crystal, space group, system, method, remark, result, observed
CoLa8Rh5, I-4, "rhodium-site silver (site 1 of 2), 1 in 10", BLYP, -, density of states within about 0.4 eV of the Fermi level 0.655 states/eV per atom, -
Co3N, P6322, "Ge substituting for Co, 1 in 18", DFT-r2SCAN, doubtful, density of states within about 0.4 eV of the Fermi level 0.770 states/eV per atom; spin polarisation near the Fermi level -42.84 %; net spin moment of the cell 16.62 μB; largest spin moment on one atom 1.601 μB, -
Ag5Cu4, R3, -, r2SCAN+SOC, -, density of states within about 0.4 eV of the Fermi level 0.273 states/eV per atom, -
ThPb3, -, "(111) film, about 11 Å thick, with Bi for the outermost Pb", DFT-PBEsol, -, work function 4.0 eV, -
CaSn2SrTe4, P2/m, "neutral tin vacancy (site 1 of 2), 32-atom cell", DFT-r2SCAN, -, mean outward shift of the defect site's first shell of neighbours 0.106 Å; largest shift of a host atom 0.136 Å, -
Bi3Ir4SbSe4, R3, -, HSEsol, -, theoretical band gap 1.3 eV, -
BaTiO3, P21/m, -, GW (G₀W₀@r2SCAN), -, theoretical smallest direct gap 5.827 eV, "BaTiO3 (P4mm): smallest direct gap 3.05 eV (298 K, optical absorption)"
F4LiV, Cmmm, -, DFT-PBEsol, -, lowest optical phonon at the zone centre (negative if imaginary) 70.25 cm⁻¹, -
B2CoCr2, P4/mbm, -, SevenNet-l3i5 (machine-learned potential), -, volume 9 Å³/atom, -
Al16Ru7Ti6, Fm-3m, "neutral aluminum vacancy (13-fold site), 29-atom cell", DFT-PBEsol, -, density of states within about 0.4 eV of the Fermi level 0.628 states/eV per atom, -
MnPd10, C2/m, "(100) surface plane, 13.4 Å film", DFT-r2SCAN, -, mean distance to the nearest neighbour 2.699 Å; distance between the film's outermost nuclei 12.65 Å; shortest distance between two atoms 2.661 Å, -
Cl3RhTe6, R-3c, "neutral chlorine self-interstitial, 40-atom cell, from the pure elements", rVV10, -, formation energy -0.3 eV, -